With r2SCAN, we obtain for Al2TiO5 in Pnnm an electronic permittivity of 3.59, a lowest optical vibration at Γ of 54 cm⁻¹, a highest vibration at Γ, with the longitudinal shift of 1013 cm⁻¹, a lowest polar vibration of 112 cm⁻¹ and a static birefringence of 5.41.

With r2SCAN+rVV10, we obtain for the Cs₄Te₃SeS₂ (11̄1) surface in P1 a surface energy of 0.3 J/m2.

Calculations on Y₃InTe₂ in Immm with r2SCAN+rVV10 yield a density of 6.00 g/cm³, an energy above competing phases of 19 meV/atom, a cohesive energy of 4.71 eV/atom and a states at Fermi level of 0.22 per eV per atom.

Calculations on TiC₈ in P6/mmm with r2SCAN yield an energy of formation of 0.1 eV/atom.

Calculations on NaGa₃SnP₄ in P3m1 (temperature: 300, mass of: Na, mass: 6.9) with Boltzmann equation in PET-MAD, on a structure that the potential relaxed and DFT didn't, with Na's mass set to 6.9 yield a share of the lattice thermal conductivity that is tunnelling between modes at 300 K by the Boltzmann equation in a learned potential, with one element's mass changed of 0.64 %, a share of the heat-carrying phonons' scattering that is by four-phonon collisions at 300 K by the Boltzmann equation in a learned potential, with one element's mass changed of 8.2 %, a free path beyond which half of the heat is carried at 300 K by the Boltzmann equation in a learned potential, with one element's mass changed of 45.1 nm, a lattice thermal conductivity along a at 300 K by the Boltzmann equation in a learned potential, with one element's mass changed of 14.62 W/(m K), a lattice thermal conductivity along b at 300 K by the Boltzmann equation in a learned potential, with one element's mass changed of 14.62 W/(m K) and a lattice thermal conductivity along c at 300 K by the Boltzmann equation in a learned potential, with one element's mass changed of 1.82 W/(m K).

Calculations on Fe₂OsAl₂Si₃ in P1̄ (temperature: 300) with Boltzmann equation in r2SCAN yield a mean lattice thermal conductivity in r2SCAN at 300 K of 8.66 W/(m K), a lattice thermal conductivity in its worst direction at 300 K by the Boltzmann equation in r2SCAN of 8.13 W/(m K), a ratio of the best direction's lattice thermal conductivity to the worst's at 300 K by the Boltzmann equation in r2SCAN of 1.14, a mean width of the phonons, as a share of their frequency, in r2SCAN at 300 K of 1.0 % and a share of the lattice thermal conductivity that is tunnelling between modes at 300 K by the Boltzmann equation in r2SCAN of 3.00 %.

With r2SCAN+U, we obtain for NiAu₃O₆ in R3̄m an energy of formation of -0.4 eV/atom.

Calculations on CsRbTi4V6O24 in R-3 with r2SCAN+U yield a bulk modulus of 51 GPa.